Computed values

Calculations on a ferroelectric Pca2_1 HfO$_2$(111) film sandwiched between Ru(0001) electrodes under short-circuit conditions (6 cation planes thick, hcp Ru strained to fit the film, abrupt single-domain model, polarization counted from cubic fluorite, with 1/2 F added for each outermost cation at its top interface, at the bottom electrode) with TASK on r²SCAN+rVV10 geometries (remark: the same calculation in r2SCAN+rVV10 missed its lab check; includes any change in the interface's bonding) yield an electron barrier with polarization pointing away from the electrode minus that with it pointing toward the electrode of -0.19 eV.
Calculations on a ferroelectric Pca2_1 ZrO$_2$(001) film sandwiched between Ti-terminated TiN(111) electrodes under short-circuit conditions (8 cation planes thick, rock-salt TiN strained to fit the film, abrupt single-domain model, polarization counted from cubic fluorite, with 1/2 O added for each outermost cation at its top interface, at the bottom electrode) with PBEsol on r²SCAN+rVV10 geometries (remark: the same calculation in r2SCAN+rVV10 missed its lab check; a band edge is near the Fermi level in r2SCAN+rVV10, so carriers may spill into the film; electrons in the film probably pin an interface's barrier; includes any change in the interface's bonding) yield an electron barrier with polarization pointing away from the electrode minus that with it pointing toward the electrode of 0.53 eV.
With PBEsol with a finer k-mesh on r²SCAN+rVV10 geometries, we obtain for a capacitor at V = 0 (film: wurtzite Zn$_{0.67}$Mg$_{0.33}$O (0001), both electrodes: TaC (111) with C termination) (8-cation-layer film, minority cations ordered in zigzag chains, NaCl-type TaC electrodes strained to the film's lattice, monodomain, sharp interfaces) (remark: the same calculation in r2SCAN+rVV10 missed its lab check; a band edge is near the Fermi level in r2SCAN+rVV10, so carriers may spill into the film; includes any change in the interface's bonding) an electron barrier with polarization pointing away from the electrode minus that with it pointing toward the electrode of -1.60 eV.
Calculations on a ferroelectric Pca2_1 ZrO$_2$(001) film sandwiched between B-terminated TiB$_2$(0001) electrodes under short-circuit conditions (film: 8 cation layers, single domain, electrodes: AlB$_2$-type TiB$_2$ strained to film, interfaces: abrupt, polarization reference: cubic fluorite) with PBEsol on r²SCAN+rVV10 geometries (remark: the same calculation in r2SCAN+rVV10 missed its lab check; includes any change in the interface's bonding) yield an electron barrier with polarization pointing away from the electrode minus that with it pointing toward the electrode of -0.63 eV.
With r²SCAN+rVV10, we obtain for a wurtzite Al$_{0.67}$Sc$_{0.33}$N(0001) thin-film capacitor with its top and bottom Pt(111) electrodes shorted together (8 cation planes thick, ordered alloy with zigzag chains of the rarer cation, fcc Pt strained to fit the film, abrupt single-domain model, with Hf in place of all the outermost cations at its top interface, at the top electrode) (remark: this method missed its lab check; includes any change in the interface's bonding) an electron barrier with polarization pointing away from the electrode minus that with it pointing toward the electrode of 1.52 eV and a λ$_{eff}$ of 0.068 Å.
With r²SCAN+rVV10, we obtain for a Pca2_1 Hf$_{0.5}$Zr$_{0.5}$O$_2$(001) ferroelectric capacitor with RuAl(110) top and bottom electrodes in short circuit (8 cation planes thick, ordered alloy, CsCl-type RuAl strained to fit the film, abrupt single-domain model, polarization counted from cubic fluorite, with 1 O added for each outermost cation at its top interface, at the top electrode) (remark: this method missed its lab check; an electrode reconstructed; includes any change in the interface's bonding) an electron barrier with polarization pointing away from the electrode minus that with it pointing toward the electrode of 0.16 eV and a λ$_{eff}$ of 0.013 Å.
Calculations on a ferroelectric Pca2_1 Hf$_{0.5}$Zr$_{0.5}$O$_2$(001) film sandwiched between N-terminated TiN(111) electrodes under short-circuit conditions (8 cation planes thick, ordered alloy, rock-salt TiN strained to fit the film, abrupt single-domain model, polarization counted from cubic fluorite, with 1 O added for each outermost cation at its top interface, at the top electrode) with TASK on r²SCAN+rVV10 geometries (remark: the same calculation in r2SCAN+rVV10 missed its lab check; an electrode reconstructed; sensitive to spin; includes any change in the interface's bonding) yield an electron barrier with polarization pointing away from the electrode minus that with it pointing toward the electrode of 1.66 eV.
With PBEsol on r²SCAN+rVV10 geometries, we obtain for a ferroelectric Pca2_1 Hf$_{0.5}$Zr$_{0.5}$O$_2$(001) film sandwiched between Rh(110) electrodes under short-circuit conditions (8 cation layers thick, ordered alloy, fcc Rh strained to match the film, abrupt interfaces, single domain, polarization relative to cubic fluorite) (remark: the same calculation in r2SCAN+rVV10 missed its lab check; includes any change in the interface's bonding) an electron barrier with polarization pointing away from the electrode minus that with it pointing toward the electrode of -0.39 eV.
Calculations on a wurtzite ZnO(0001) slab between two WSi$_2$(110) contacts held at equal potential (8-cation-plane film, tetragonal WSi$_2$ coherently strained to the film, abrupt interfaces, single domain) with PBEsol on r²SCAN+rVV10 geometries (remark: the same calculation in r2SCAN+rVV10 missed its lab check; the electrode is strained by up to 5.8%; carriers spilled into the film in r2SCAN+rVV10, so barriers and fields reflect a pinned band edge, not the interface; includes any change in the interface's bonding) yield an electron barrier with polarization pointing away from the electrode minus that with it pointing toward the electrode of -0.92 eV.
Calculations on a ferroelectric Pca2_1 ZrO$_2$(001) film sandwiched between W(110) electrodes under short-circuit conditions (monodomain film of 8 cation layers, body-centered cubic tungsten strained to match it, abrupt interfaces, cubic fluorite as the nonpolar reference) with LDA on r²SCAN+rVV10 geometries (remark: the same calculation in r2SCAN+rVV10 missed its lab check; includes any change in the interface's bonding) yield an electron barrier with polarization pointing away from the electrode minus that with it pointing toward the electrode of -0.32 eV.
Calculations on a ferroelectric Pca2_1 Hf$_{0.5}$Zr$_{0.5}$O$_2$(111) film sandwiched between Ru(0001) electrodes under short-circuit conditions (6 cation planes thick, ordered alloy, hcp Ru strained to fit the film, abrupt single-domain model, polarization counted from cubic fluorite, with Mg in place of all the outermost cations and 1 O removed for each outermost cation at its top interface, at the bottom electrode) with r²SCAN+rVV10 (remark: this method missed its lab check; includes any change in the interface's bonding) yield an electron barrier with polarization pointing away from the electrode minus that with it pointing toward the electrode of -0.26 eV and a λ$_{eff}$ of -0.040 Å.
Calculations on a ferroelectric Pca2_1 Hf$_{0.5}$Zr$_{0.5}$O$_2$(001) film sandwiched between Ta-terminated TaN(111) electrodes under short-circuit conditions (8 cation planes thick, ordered alloy, rock-salt TaN strained to fit the film, abrupt single-domain model, polarization counted from cubic fluorite, with 1/2 N added for each outermost cation at its top interface, at the bottom electrode) with spin-polarized r²SCAN+rVV10 on geometries relaxed without spin (remark: the same calculation in r2SCAN+rVV10 missed its lab check; an electrode reconstructed; includes any change in the interface's bonding) yield an electron barrier with polarization pointing away from the electrode minus that with it pointing toward the electrode of -0.80 eV.